Simulation summary

At the HSE06 level, monoclinic K<sub>2</sub>CdThTe<sub>2</sub>S<sub>2</sub> (P2/m) shows a m<sub>h</sub>* (harmonic average over directions) of 0.426 m_0.
According to MS0, BeHg3S4 (I-42m) has a m<sub>h</sub>* (harmonic average over directions) of 0.237 m_0.
At the GAM level, trigonal KIrSe<sub>2</sub> (P-3m1) shows a m<sub>h</sub>* (harmonic average over directions) of 1.074 m_0, a G<sub>Hill</sub> of 30.55 GPa, an aggregate Young's modulus Y (VRH) of 76.55 GPa, a single-crystal elastic constant C11 of 115.2 GPa and a single-crystal elastic constant C12 of 34.66 GPa.
According to optB88-vdW, monoclinic Rb<sub>2</sub>AuAgS<sub>2</sub> (C2/m) has a m<sub>h</sub>* (harmonic average over directions) of 1.393 m_0.
At the HLE16 level, rhombohedral Be<sub>3</sub>Cd<sub>2</sub>Zn<sub>2</sub>Se<sub>7</sub> (R3m) shows a m<sub>h</sub>* (harmonic average over directions) of 0.756 m_0.
At the LMBJ level, orthorhombic LuSbO<sub>4</sub> (Cmmm) (remark: doubtful) shows a m<sub>h</sub>* (harmonic average over directions) of 2.246 m_0.
At the r²SCAN level, K2PtSb2 (Cmcm) (remark: doubtful) shows a m<sub>h</sub>* (harmonic average over directions) of 1.339 m_0.
At the r²SCAN level, orthorhombic BaSrAg<sub>2</sub>PAs (Imm2) shows a m<sub>h</sub>* (harmonic average over directions) of 0.082 m_0, an ω<sub>max</sub>(Γ) of the simulation cell of 261.5 cm-1 and an energy relative to the composition-weighted average of Sr<sub>2</sub>Ag<sub>2</sub>PAs and Ba<sub>2</sub>Ag<sub>2</sub>PAs in their P-6m2 forms of 10.11 meV/atom.
At the r2SCAN+D3(BJ)-ATM level, orthorhombic ordered Ba<sub>0.5</sub>Sr<sub>0.5</sub>O<sub>2</sub> (Pmmn) (2/2 superlattice) shows a m<sub>h</sub>* (harmonic average over directions) of 1.083 m_0.
At the r²SCAN level, triclinic MgZnHg<sub>2</sub>O<sub>4</sub> (P-1) shows a m<sub>h</sub>* (harmonic average over directions) of 1.221 m_0, an ω<sub>max</sub>(Γ) of the simulation cell of 631.9 cm-1 and an energy relative to the composition-weighted average of MgHgO<sub>2</sub> and ZnHgO<sub>2</sub> in their C2/c forms of -0.065 meV/atom.
According to LDA, rhombohedral ordered ZnS<sub>0.2</sub>Te<sub>0.8</sub> (R3m) has a m<sub>h</sub>* (harmonic average over directions) of 0.194 m_0.
According to PBEsol, tetragonal Cs<sub>2</sub>SbOCl<sub>5</sub> (I4mm) (remark: doubtful) has a m<sub>h</sub>* (harmonic average over directions) of 6.870 m_0.
According to PBEsol, orthorhombic NaAlPoTe (Ima2) (remark: doubtful) has a m<sub>h</sub>* (harmonic average over directions) of 0.587 m_0.
At the r²SCAN level, orthorhombic LuScIn<sub>2</sub>N<sub>4</sub> (Cmmm) (remark: doubtful) shows a m<sub>h</sub>* (harmonic average over directions) of 0.512 m_0.
At the r²SCAN level, Cd3Al2Se6 (R3) shows a m<sub>h</sub>* (harmonic average over directions) of 0.757 m_0 and an ω<sub>max</sub>(Γ) of the simulation cell of 361.1 cm-1.
According to optB88-vdW, tetragonal Ga<sub>5</sub>NAs<sub>4</sub> (I-4) (remark: doubtful: the gap is so narrow that the bands may be inverted) has a m<sub>h</sub>* (harmonic average over directions) of 0.052 m_0.
At the WC level, monoclinic ZnGePAs (Cc) shows a m<sub>h</sub>* (harmonic average over directions) of 0.126 m_0.
According to optPBE-vdW, trigonal Y<sub>3</sub>LuO<sub>6</sub> (P3m1) has a m<sub>h</sub>* (harmonic average over directions) of 0.958 m_0.
At the HLE17 level, trigonal Pb<sub>2</sub>Sn<sub>2</sub>ZnTe<sub>5</sub> (P3m1) shows a m<sub>h</sub>* (harmonic average over directions) of 1.607 m_0.
At the SG4 level, rhombohedral Na<sub>2</sub>Li<sub>2</sub>SrP<sub>2</sub> (R-3m) (remark: doubtful) shows a m<sub>h</sub>* (harmonic average over directions) of 0.391 m_0.
According to LDA+U, CdZrSeO6 (P312) has a m<sub>h</sub>* (harmonic average over directions) of 2.722 m_0, a G<sub>Hill</sub> of 44.98 GPa, an aggregate Young's modulus Y (VRH) of 121.5 GPa, a single-crystal elastic constant C11 of 274.5 GPa and a single-crystal elastic constant C12 of 164.4 GPa.
At the SCAN level, monoclinic Li<sub>2</sub>YBiTe<sub>4</sub> (P2/m) shows a m<sub>h</sub>* (harmonic average over directions) of 0.265 m_0.
According to r2SCAN+rVV10, BaSiN2 (I-42d) has a m<sub>h</sub>* (harmonic average over directions) of 0.741 m_0.
According to r²SCAN, monoclinic BaSiSe<sub>3</sub> (C2/m) (remark: doubtful) has a m<sub>h</sub>* (harmonic average over directions) of 1.138 m_0.